According to scalar-relativistic CCSD(T), an isolated system of one neutral iron atom and one neutral copper atom (zero of energy at infinitely separated atoms, lowest electronic state obtained) (remark: not checked against measurements) has an interaction energy (0.6 Å apart) of 615.8 eV, an interaction energy (0.7 Å apart) of 347.1 eV, an interaction energy (0.8 Å apart) of 207.1 eV, an interaction energy (0.9 Å apart) of 127.0 eV, an interaction energy (1.1 Å apart) of 47.99 eV and an interaction energy (1.2 Å apart) of 30.24 eV.
At the DFT (PBEsol) level, W on Ir's site in fcc Ir (Fm-3m) (remark: this method missed its lab check) shows a change in formation energy at a hydrostatic volume change of -1.5% of 48 meV, a change in formation energy at a hydrostatic volume change of +1.5% of -47 meV, a change in formation energy at -2% biaxial strain in the (111) plane of 103 meV, a change in formation energy at +2% biaxial strain in the (111) plane of -89 meV, a change in formation energy at -1% strain under uniaxial stress along [100] of 13 meV and a change in formation energy at +1% strain under uniaxial stress along [100] of -14 meV.
At the DFT (r2SCAN) level, S-doped GaAs (F-43m, 6.9×10²⁰ cm⁻³, 3.12% of As sites substituted) (periodically doped with neutral impurities, r2SCAN cell parameters from before doping) (remark: rough, as the carriers share unlike valleys) shows a mean linear lattice strain if the cell were freed of 0.108 % and a linear lattice strain per dopant density of 1.57 Å³.
At the ωB97M-V/SMD//B3LYP-D4 with 12 explicit outer waters level, the aqueous equilibrium [VO(OH)3] + H2O2 ⇌ [VO(O2)(OH)(H2O)2] (ligand, in any protonation state: peroxide) (remark: not checked against measurements, and ωB97M-V/SMD's mean absolute error on binding constants is 1.8 log units) shows a log10 of the equilibrium constant at 25 °C of 4.5 and a standard Gibbs energy of reaction at 25 °C of -25.6 kJ/mol.
At the DFT (r2SCAN) level, an O vacancy near the interface of HfO2/SiO2 on Si(001) (1.6 Å into the amorphous HfO2 from interface 2, the first interface of SiO2 with HfO2, total charge +1, reaction: H in the O vacancy → the vacancy + H on a nearby anion) (remark: one path at one site in one model; an end point may not be fully relaxed; only H's modes are counted; not checked against measurements) shows a zero-point correction to the forward barrier (with hydrogen) of -0.030 eV, a zero-point correction to the forward barrier (with deuterium) of -0.021 eV, a zero-point correction to the reverse barrier (with hydrogen) of -0.137 eV, a zero-point correction to the reverse barrier (with deuterium) of -0.097 eV, a zero-point correction to the reaction energy (with hydrogen) of 0.107 eV and a zero-point correction to the reaction energy (with deuterium) of 0.076 eV.
At the DFT (r2SCAN) level, Be on In's site in bixbyite In2O3 (Ia-3) (C2-symmetric In site, charge -1, Be relaxed off the site) shows a distance from Be to O (the nearest O among the neighbors of Be and of its starting site) of 1.60 Å, a stretching force constant between Be and O (the nearest O among the neighbors of Be and of its starting site) of 7.2 eV/Å², a distance from Be to O (the 2nd nearest O among the neighbors of Be and of its starting site) of 1.62 Å, a stretching force constant between Be and O (the 2nd nearest O among the neighbors of Be and of its starting site) of 5.9 eV/Å², a distance from Be to O (the 3rd nearest O among the neighbors of Be and of its starting site) of 1.66 Å and a stretching force constant between Be and O (the 3rd nearest O among the neighbors of Be and of its starting site) of 3.6 eV/Å².
At the DFT (r2SCAN) level, aluminum segregated at the Mo(001)∥TiN(001) coincidence interface (substituting on the most open Mo site, one solute atom per 0.79 nm², matched at 8:9 surface cells, rotated by 45°, TiN strained by -0.7% and -0.7%) (remark: not checked against measurements; an idealized interface, with no sites tried inside the TiN) shows a segregation energy from a substitutional site in bulk Mo (negative if bound) of 0.66 eV.
At the HSE06 + Boltzmann transport with a constant mean free path level, Lu8Te (P-62m) (r2SCAN structure) (remark: the same calculation in r2SCAN missed its lab check; a component's sign depends on the scattering that is assumed; so anisotropic that a polycrystal's value can lie far from the mean) shows an ordinary weak-field Hall coefficient at 295 K (negative if electron-like) (field along a) of -4.31 ×10⁻¹⁰ m³/C, an ordinary weak-field Hall coefficient at 295 K (negative if electron-like) (field along c) of 2.95 ×10⁻¹⁰ m³/C and an ordinary weak-field Hall coefficient at 295 K (negative if electron-like) (averaged over directions) of -1.89 ×10⁻¹⁰ m³/C.
At the DD-PBE0 + transition-state theory with r²SCAN prefactors level, hydrogen interstitial in a-Ga2O3 (180-atom model no. 7) (remark: a learned potential made the glass; the activation energy is too high, to judge by measurements) shows a log10 of the defect's diffusivity in cm²/s (charge +1, at 100 °C) of -18.5, a log10 of the defect's diffusivity in cm²/s (charge +1, at 200 °C) of -15.0, a log10 of the defect's diffusivity in cm²/s (charge +1, at 300 °C) of -12.6 and a log10 of the defect's diffusivity in cm²/s (charge +1, at 400 °C) of -11.0.
At the r²SCAN+rVV10 level, the reaction SiCl2(g) + Cl* → SiCl3* (insertion in a surface bond) at a surface Ge atom on Cl-covered Ge(111) (in-plane supercell area 1.25 nm²) shows a length of the new Si-Ge bond in the product of 2.47 Å and a length of the new Si-Cl bond in the product of 2.02 Å.
According to PBEsol ΔSCF on r²SCAN geometries, Cd on Sn's site in rutile SnO2 (P42/mnm) (charge -2, atom: O with 2 Sn at 1.97 to 1.99 Å and 1 Cd at 2.24 Å, 2.2 Å from the defect) (remark: such values missed their lab check) has a core-level O 1s binding-energy shift (relative to the perfect crystal) of -1.47 eV.
At the scalar-relativistic r²SCAN level, an isolated pair of neutral N and Cs atoms (lowest electronic state found, the interaction energy over the bare nuclei's repulsion) (remark: not checked against measurements) shows a screening function (0.5 Å apart) of 0.0710, a screening function (0.6 Å apart) of 0.0488, a screening function (0.7 Å apart) of 0.0348, a screening function (0.8 Å apart) of 0.0252, a screening function (0.9 Å apart) of 0.0180 and a screening function (1 Å apart) of 0.0124.
At the LAK on r²SCAN geometries level, hexagonal SiC (4H, P6₃mc) with 3.0×10²¹ Ga atoms/cm³ occupying 6.25% of the C positions (charge-neutral periodic doping, hexagonal site bonded to 4 silicon atoms, cell fixed to the undoped r2SCAN lattice, dopant site symmetry 3m, no spin-orbit interaction) (remark: not checked against measurements; another form is close in energy, and other methods may prefer it; one dopant per cell can't show mixed charge states) shows a number of free carriers per dopant in the host's bands of 0.00.
According to hybrid DFT (HSE06), an oxygen divacancy (Va_O–Va_O) in α-aluminium oxide (No. 167) (charge -1, spin 1/2, about Ci symmetry, nucleus: O with 4 Al at 1.84 to 1.99 Å, 3.97 Å from the atom with the most spin, mean of 2 alike) has an isotropic ¹⁷O hyperfine coupling a of -43.1 MHz, an axial ¹⁷O hyperfine coupling b (A∥ = a + 2b) of -3.04 MHz, a quadrupole coupling eQVzz/h of ¹⁷O of 2.50 MHz, a field-gradient asymmetry η of 0.59, a net spin on the atom (in its Voronoi cell) of 0.024 electrons and a net s spin on the atom (in its PAW sphere) of 0.004 electrons.
At the hybrid DFT (HSE06) level, Al migration by the vacancy mechanism in cubic Y2O3 (Ia-3) (path: the lowest for long-range travel, on Y's site, paired with a vacancy of Y, charge -3) (remark: a rival form or path lies close; not checked against measurements) shows a lowest principal value of the saddle's elastic dipole less the ground state's orientation average (positive if it expands the crystal) of -5.0 eV, a middle principal value of the saddle's elastic dipole less the ground state's orientation average (positive if it expands the crystal) of 13.1 eV and a highest principal value of the saddle's elastic dipole less the ground state's orientation average (positive if it expands the crystal) of 15.8 eV.
According to ωB97M(2)//PBE0-D3(BJ), the gas-phase reaction Cu(acac)2 → Cu(CH3C(O)CHCO)(acac) + CH3 (acac: acetylacetonate) (remark: not checked against measurements) has a reaction enthalpy at 298 K of 265.3 kJ/mol.
According to RPBE//PBE0-D3(BJ), the gas-phase reaction CH3N(CH3)CHO → CH3N(CH3)CO + H (remark: not checked against measurements) has a reaction enthalpy at 298 K of 364.3 kJ/mol.
At the transition-state theory on rev-vdW-DF2//r²SCAN+rVV10 level, the reaction Ru(tmm)(CO)3 → Ru(tmm)(CO)2* + CO (Ru(tmm)(CO)3 = tricarbonyl(trimethylenemethane)ruthenium) at a full inhibitor layer of butylphosphonic acid (bound by BuPO3H2 + OH* → PC4H10O3* + H2O; 4.5 per nm²) on m-ZrO2(-111) hydroxylated with 4.5 bridging OH nm⁻² (1.33 nm² supercell, gas pressure 10 Pa) (remark: not checked against measurements; a surface atom is drawn up, over an unknown barrier; from a constrained structure, not a true saddle; the reference layer relaxed to a lower form; with estimated vibrations) shows a log10 of the rate constant of the reaction from the adsorbed state in s⁻¹ (250 °C) of -71.9.
According to harmonic transition-state theory on r²SCAN+rVV10//rev-vdW-DF2, the decomposition step of surface-bound cyclic C(CHCH)CHCHCHCHCH to cyclic C(CHC)CHCHCHCHCH plus adsorbed H on Ru(10-11) (remark: the same calculation in rev-vdW-DF2 missed its lab check on barriers) has a log10 of the forward rate constant in s⁻¹ (200 °C) of 10.3, a log10 of the forward rate constant in s⁻¹ (300 °C) of 10.8, a log10 of the forward rate constant in s⁻¹ (400 °C) of 11.2 and a log10 of the backward rate constant in s⁻¹ (300 °C, per site at unit coverages) of 5.5.
According to r²SCAN-D4//ωB97X-D3(BJ), the gas-phase ion-pair formation e⁻ + MoO2Cl2(NHMe2) → MoO2Cl2⁻ + HNMe2⁺ + e⁻ (remark: not checked against measurements) has a thermochemical threshold energy at 0 K of 6.45 eV.
According to CCSD(T)//ωB97X-D3(BJ), the gas-phase dissociative electron attachment e⁻ + Al(nPr)Cl → Al(nPr) + Cl⁻ (remark: not checked against measurements) has a thermochemical threshold energy at 0 K of 0.11 eV.
According to r²SCAN + Landauer transport, the Σ3 (552)/(112)[1-10] asymmetric tilt grain boundary in CsCl-type IrAl (remark: this method missed its lab check on pure metals' clean boundaries; may not be converged) has a specific resistance of 7.05 fΩ m², a mean electron reflection probability (incident from the (552) grain) of 68.7 %, a mean electron reflection probability (incident from the (112) grain) of 68.6 % and a Landauer conductance per area of 0.09730 ×10¹⁵ S/m².
At the HSE06 on r²SCAN+rVV10 geometries level, the 180° DW on (11-20) in wurtzite-type ZnO (armchair IDB, +2% biaxial strain in the c-plane) (remark: not checked against measurements; small changes of the gap are unreliable) shows a computed band gap (of a single domain, on the supercell's k-mesh) of 2.52 eV, a computed band gap (with the walls, on the supercell's k-mesh) of 2.52 eV, a valence band edge relative to a single domain's of 0.02 eV and a conduction band edge relative to a single domain's of 0.02 eV.
At the HSE06-D3(BJ)//r²SCAN+rVV10 level, the etch step (*Si)SiF3 + H2O(g) → *SiH + SiF3(OH)(g) (H2O breaking the last Si-Si back bond; once the site has reacted with 2 HF) on (110) surface of silicon with every outermost atom terminated by a single hydrogen atom (A_cell = 1.25 nm²) (remark: not checked against measurements; may include the relief of strain in an etched pit) shows a reaction energy (from the separated reactants to the separated products) of -2.07 eV, a reaction energy (from the separated reactants to the adsorbed products, before desorption) of -2.43 eV and a desorption energy of the gaseous product of 0.35 eV.